crystal	space group	system	functional	remark	result	lab value
Ba₅Pt₂O₉	P321	K-on-Ba substitution, 2d (1/3, 2/3, z) with z = 0.25	r2SCAN with HSE06 band edges	further charges may be stable; Its formation energy is below zero at every Fermi level, so either the crystal takes up this defect in bulk, or a competing phase that would limit it isn't listed	full width at half maximum of the emission band at 300 K for electron capture at charge 0 0.51 eV	-
BaAg₂GeS₄	I4̄2m	-	r²SCAN	-	E_hull 0.0 meV atom⁻¹; cohesive energy (E_coh) 3.87 eV atom⁻¹; crystallographic density Dx 4.85 g/cc	density 4.898 g/cm³ (tetragonal, calculated from X-ray cell)